Q: What does GW (G₀W₀@PBE) give for ordered Mg₀.₅Zn₀.₅Se (P4̄m2)?
A: The calculated bandgap is 2.73 eV.

Q: What does PBE+D3(BJ) give for NbSSe (R3m)?
A: The formation enthalpy is -1.03 eV per atom.

Task: estimate the MACE-MPA-0 (machine-learned potential) result for NaLaHf₂O₆ (Amm2) (remark: without LO-TO splitting).
Answer: highest Γ-point phonon frequency 786 cm^-1

Q: What does DFT (LDA) give for ordered Sn₀.₂₅Ge₀.₅Si₀.₂₅O₂ (Imm2) (4 GPa)?
A: The volume per atom is 9.3 A^3/atom.